First-principles data

With r²SCAN+rVV10, we obtain for the reaction HfCl4 → HfCl3* + Cl* at a full inhibitor layer of (tert-butyl)(dimethylamino)dimethylsilane (bound by SiMe2(tBu)(NMe2) → SiC8H20N* + ½ H2; 2.0 per nm²), less one molecule per cell, on clean W(110) (1.48 nm² cell) a reacting Hf-Cl distance at the transition state of 3.15 Å and a reacting Cl-W distance at the transition state of 3.22 Å.
With r²SCAN+rVV10, we obtain for the reaction HfCl4 → HfCl3* + Cl* at a full inhibitor layer of thiophene (bound by thiophene → C4H3S* + ½ H2; 4.7 per nm²), less one molecule per cell, on clean Cu(111) (1.48 nm² cell) (remark: an unconfirmed saddle; the inhibitors move aside, over an unknown barrier) a reacting Hf-Cl distance at the transition state of 3.21 Å and a reacting Cl-Cu distance at the transition state of 2.39 Å.
With r²SCAN+rVV10, we obtain for the reaction HfCl4 → HfCl3* + Cl* at a full inhibitor layer of (dimethylamino)trimethylsilane (bound by SiMe3(NMe2) → SiC5H14N* + ½ H2; 1.9 per nm²), less one molecule per cell, on bare cubic TaN(100), distorted (1.54 nm² cell) (remark: its electronic state is in doubt; the ideal slab's distortion is peculiar to this cell) a reacting Hf-Cl distance at the transition state of 3.33 Å, a reacting Hf-N distance at the transition state of 1.94 Å and a reacting Cl-Ta distance at the transition state of 3.01 Å.